PBEsol + Landauer transport run on 3.3 O atoms per nm² between two CsCl-type RuSi(110) crystals, stack order bottom → top, close-packed rows ∥ (remark: the same calculation in r2SCAN missed its lab check on sharp joins of pure metals; an idealized interface; a lower structure may exist) finished: specific resistance = 3.02 fΩ m², mean electron reflection probability = 57.5 %, Landauer conductance per area = 0.1904 ×10¹⁵ S/m²
LAK + Landauer transport run on the Si-terminated fluorite CoSi2(111) / 11.4 C atoms per nm² / Si-terminated fluorite CoSi2(111) junction, listed from the bottom up, close-packed rows parallel, the two leads aligned (remark: the same calculation in r2SCAN missed its lab check on sharp joins of pure metals; an idealized interface; a lower structure may exist) finished: specific resistance = 3.04 fΩ m², mean electron reflection probability = 71.4 %, Landauer conductance per area = 0.2350 ×10¹⁵ S/m²